DFT results

## Me-amd* + SiH₂* formation from SiH₂N(C(CH₃)(NCH₃))(CH₃)* on a (111)-oriented Ni surface, Me-amd: N,N'-dimethylacetamidinate
harmonic transition-state theory on optB88-vdW//rev-vdW-DF2 results
remark: the same calculation in rev-vdW-DF2 missed its lab check on barriers
log10(k_1/s⁻¹), forward step, T = 200 °C: 10.0
log10(k_1/s⁻¹), forward step, T = 300 °C: 10.6
log10(k_1/s⁻¹), forward step, T = 400 °C: 11.0
log10 of the site-normalized backward rate constant in s⁻¹ at unit coverages, 300 °C: 9.9

## a-Si₃N₄ with 4.3 NH₂/nm² and 4.3 NH/nm², reaction C5HF6O2* + H2O → Hhfac + OH* at a full inhibitor layer of hexafluoroacetylacetone (enol) (bound by Hhfac + NH2* → C5HO2F6* + NH3; 1.7 per nm²), supercell area of 1.16 nm²
rev-vdW-DF2//r2SCAN+rVV10 results
remark: r2SCAN+rVV10 missed its lab check on layers' densities and losses; its edge-sharing tetrahedra may be unusually reactive; one patch of a glass that a learned potential made; the slab has a lower form
activation barrier relative to the adsorbed state: 1.06 eV
transition-state energy relative to the separated reactants: 0.77 eV
reaction energy to the adsorbed products, relative to the separated reactants: -0.64 eV
net reaction energy with reactants and products at infinite separation: 0.11 eV
ΔE_des (gaseous product): 0.75 eV